DFT results

| crystal | theory | r(Sc–F) for the bond formed in the first product [angstrom] | Sc-F Mayer BO (bond formed, product 1) | Hirshfeld charge q(Sc) in the first product [e] | newly formed H–Br bond distance in product 2 [angstrom] | Mayer bond order (MBO) of the newly formed H–Br bond in the second product |
|---|---|---|---|---|---|---|
| the gas-phase protolysis ScBr2F + HF → ScBrF2 + HBr | ωB97X-D3(BJ) | 1.83 | 0.93 | 0.87 | 1.42 | 0.99 |